DFT results

Crystal; Symmetry; Method; Result
Ba4Nb2O9; P-3m1; HSE06; "calculated smallest direct gap 4.54 eV; calculated band gap with SOC 4.49 eV"
Rh4Sb3As; Pm; r²SCAN; "rhodium 4d occupation number per atom 8.4; occupied Rh 4d band center relative to the Fermi level -3.07 eV; antimony 5s occupation number per atom 1.6; occupied Sb 5s band center relative to the Fermi level -10.47 eV; antimony 5p occupation number per atom 3.1; occupied Sb 5p band center relative to the Fermi level -4.49 eV"
Pd3AuBi2Sb6; R-3; r²SCAN; "real part of the dielectric function at 633 nm -3.0; absorptive part ε2 of the complex permittivity for 633 nm light 33"
RhAu5; Amm2; r²SCAN; "principal EFG component Vzz at the Rh site 6.55 ×10²¹ V/m²; Rh quadrupolar asymmetry parameter ηQ 0.00"
NdZnIn; P63/mmc; r²SCAN; "C11 146 GPa; C12 38.3 GPa; C13 39.7 GPa; C33 81.6 GPa; C44 55.3 GPa"
DyZrSb; I4/mmm, No. 139; r²SCAN+rVV10; "ωp 2.72 eV; root-mean-square Fermi velocity 2.74 ×10⁵ m/s; ρλ 20.7 ×10⁻¹⁶ Ω m²; minimum unscreened plasma frequency 2.20 eV; maximum plasma frequency 2.95 eV; figure of merit ρλ along the optimal transport axis 17.9 ×10⁻¹⁶ Ω m²"
NaAcSe2; R-3m; r²SCAN+rVV10; "shortest Ac–Se distance 3.11 Å; shortest Na–Se distance 3.11 Å"
RbTl4Br5; Immm, No. 71; r²SCAN+rVV10; "hole effective mass along the b axis 0.42 m0; hole effective mass along the a axis 0.70 m0; c-axis hole effective mass 7.4 m0"
Fr2PuBr6; Fm-3m, No. 225; r²SCAN+U; "energy above the convex hull 0.0 meV atom⁻¹; crystallographic density Dx 5.40 g/cm³"
Tl3Br2Cl; Immm, No. 71; r²SCAN+rVV10; "mean net atomic charge of Tl from Bader analysis 0.69 e; mean net atomic charge of Br from Bader analysis -0.67 e; mean net atomic charge of Cl from Bader analysis -0.73 e"
Na2CdMoF8; C2/m, No. 12; r²SCAN+U; cell volume per atom 14.5 Å3/atom
FeB2; Pmmn, No. 59; r²SCAN; "iron 3d occupation number per atom 6.8; occupied Fe 3d band center relative to the Fermi level -2.94 eV; boron 2p occupation number per atom 2.4; occupied B 2p band center relative to the Fermi level -5.55 eV"